Simulation summary

Formula; Symmetry; Case; Functional; Remark; Result
saturated AlN(10-10) with one Al–NH2 bond per topmost Al and one N–H bond per topmost N; -; band of the antisymmetric N-H stretch of weakly hydrogen-bonded NH2 bonded to Al (6 modes per cell) at the reacting site before the step N-H* + MoO2Cl2 → N-MoO2Cl* + HCl, 0.9 nm² per periodic cell; r²SCAN+rVV10; -; "intensity-weighted ⟨ν̃_harm⟩ 3554 1/cm; harmonic frequency with H replaced by D 2612 1/cm"
beta-silicon nitride; P63/m; phosphorus incorporated on the silicon sublattice adjacent to hafnium incorporated on the silicon sublattice (PSi–HfSi), charge -1, C1 but nearly Cs symmetry, local vibrational mode: the only one, mostly of atoms other than the defect's P, in a phonon gap; HSE06 at r²SCAN's lattice; "its lab check passed, but had no case like this; the structure may be metastable in r2SCAN"; harmonic frequency ω 792 1/cm
wurtzite zinc oxide; -; magnesium incorporated on the zinc sublattice (MgZn), charge 0, C3v symmetry, local vibrational mode: the highest of 2, 2-fold degenerate, in a phonon gap; HSE06 at r²SCAN's lattice; its lab check passed, but had no case like this; harmonic frequency ω 319 1/cm
silicon-I; -; interstitial oxygen adjacent to interstitial nitrogen (O_i–N_i), charge +1, Cs symmetry, local vibrational mode: the highest of 6; PBEsol at r²SCAN's lattice; -; ω_harm (64-site cell, 1 k-point) 987 1/cm
GaN(0001), with three F for every four top Ga atoms; -; band of the Ga-F stretch of F bonded to Ga (3 modes per cell), 1.0 nm² cell; PBEsol; the slab has an unscreened polarization field; intensity-weighted ⟨ν̃_harm⟩ 641 1/cm
4H-SiC; P63mc; interstitial H next to interstitial O, 4H polytype, charge -1, Cs symmetry, local vibrational mode: the 2nd highest of 4; RPBE at r²SCAN's lattice; the structure may be metastable in r2SCAN; harmonic frequency ω 1420 1/cm
bixbyite In2O3; Ia-3; F on O's site next to N on O's site, charge 0, C1 symmetry, local vibrational mode: the only one; RPBE at r²SCAN's lattice; its lab check passed, but had no case like this; harmonic frequency ω 675 1/cm
gaseous ReS3⁺; -; singlet, cation of: rhenium trisulfide; ωB97X-D3(BJ); -; "harmonic frequency ω_1 (of 6 modes, lowest first) 195 1/cm; harmonic frequency ω_2 (of 6 modes, lowest first) 211 1/cm; harmonic frequency ω_3 (of 6 modes, lowest first) 212 1/cm; harmonic frequency ω_4 (of 6 modes, lowest first) 584 1/cm; harmonic frequency ω_5 (of 6 modes, lowest first) 584 1/cm; harmonic frequency ω_6 (of 6 modes, lowest first) 618 1/cm"
alpha-cristobalite SiO2 (101) surface carrying 4.9 × 10¹⁴ single silanols/cm²; -; band of the umbrella of SiH3 bonded to O (one mode per cell) at the reacting site after the step O-H* + SiH3(NiPr2) → O-SiH3* + HNiPr2, 1.6 nm² per periodic cell; r²SCAN+rVV10; "such values missed their lab check in r2SCAN+rVV10; the product may have lower forms"; "harmonic frequency ω 996 1/cm; harmonic frequency with H replaced by D 773 1/cm"
monoclinic hafnium oxide; -; niobium incorporated on the hafnium sublattice adjacent to carbon incorporated on the oxygen sublattice (NbHf–CO), charge -1, at a 4-fold site of O, C1 symmetry, local vibrational mode: the only one, mainly a stretch of Nb-C; r2SCAN; its lab check passed, but had no case like this; "harmonic frequency ω 916 1/cm; ω_harm (¹²C → ¹³C at the defect's C) 887 1/cm"
sapphire (alumina); -; oxygen interstitial adjacent to an oxygen interstitial (O_i–O_i), charge 0, C2 symmetry, local vibrational mode: the 3rd highest of 4 found about its light atoms, mostly of atoms other than the defect's O and O; HSE06 at r²SCAN's lattice; "its lab check passed, but had no case like this; the structure may be metastable in r2SCAN"; harmonic frequency ω 930 1/cm
gaseous NHF⁺; -; singlet, cation of: fluorohydridonitrogen; ωB97X-D3(BJ); a ground state's spin is unsure; "harmonic frequency ω_1 (of 3 modes, lowest first) 1344 1/cm; harmonic frequency ω_2 (of 3 modes, lowest first) 1485 1/cm; harmonic frequency ω_3 (of 3 modes, lowest first) 3081 1/cm"